DFT results

[DFT (r2SCAN)] NiRh9Ir2 (P4/mmm): largest sphere-integrated spin magnetic moment = 0.90 μB
[DFT (r2SCAN)] AgIrF5 (silver iridium fluoride) (C2/c): largest sphere-integrated spin magnetic moment = 0.46 μB, energy of the most stable non-altermagnetic spin configuration with respect to the most stable altermagnetic one = -2.9 meV per magnetic atom